Simulation summary

DFT-HSE06 predicts that Bi2Ti2O7 (Fd-3m) has a calculated least direct gap of 3.92 eV, a density of 7.63 g/cm³ and an energy above competing phases of 60 meV/atom. In the lab, it shows a band gap of 2.9 eV (powder).
DFT-HSE06 gives Rb2GeSe3 (C2/m, #12) a calculated least direct gap of 2.56 eV.
DFT-HSE06 gives PbFCl-type GdOCl a calculated least direct gap of 6.15 eV.
DFT-HSE06 gives BaYCuTe3 (Cmcm, #63) a calculated least direct gap of 1.52 eV.